Simulation summary

1. Fe2As (P4/nmm, no. 129): vdW-DF2 G (polycrystalline average) 22.2 GPa, Young's modulus (isotropic average) 60.3 GPa, orientation-averaged Poisson's ratio 0.358, C11 111 GPa, C12 33.2 GPa, C13 56.2 GPa